DD-PBE0 run on interstitial H2O (molecular or as 2 OH) in a-In-Ga-Zn-O with In:Ga:Zn = 1:1:2, mean over sites beside voids, Fermi level at the conduction band minimum, against water vapour (remark: a learned potential made the glass; not checked against measurements, and a related check on crystals missed; without dispersion) finished: formation energy (charge 0, as two hydroxyls) = -1.07 eV, formation energy (charge 0, as a whole molecule) = -0.48 eV